First-principles data

1. substitutional H on an O site (H_O) in amorphous InGaZnO4 quenched at 270 K/ps, charge 0, H coordinated by Ga at 1.71 Å and Zn at 1.76 Å, nearest-neighbour O of H at 2.60 Å: DFT-r2SCAN (remark: a learned potential made the glass) q_Bader(H) -0.46 e